formula & case & theory & remark & stable charge with the Fermi level at the VBM of amorphous InGaZnO4 [e] & stable charge with the Fermi level at the CBM of amorphous InGaZnO4 [e] \\
\hline
interstitial O near the interface of amorphous SiO2 on amorphous InGaZnO4 (model 2) & 4.0 Å into the amorphous InGaZnO4 from interface 2, bonded to 2 In + 1 Zn at charge +1, bonded to 2 In + 1 Zn at charge -2 & HSE06 & one site in one model; shallow levels aren't counted; the defect moves or rebonds away from this site & 1 & -2 \\